DFT-HSE06 gives the (Si_B + Si_B) complex in h-boron nitride [No. 194] (at the measured lattice, charge +1, spin 1/2, about C1 symmetry, nucleus: B with 3 N at 1.43 to 1.46 Å, 2.63 Å from the atom with the most spin) (remark: in a test radical the isotropic part was over 25% off the all-electron value) a principal ¹¹B hyperfine value (smallest in size) of -0.43 MHz, a principal ¹¹B hyperfine value (middle in size) of -1.60 MHz, a principal ¹¹B hyperfine value (largest in size) of -2.72 MHz and a core-polarization part of the isotropic ¹¹B hyperfine coupling of -0.40 MHz.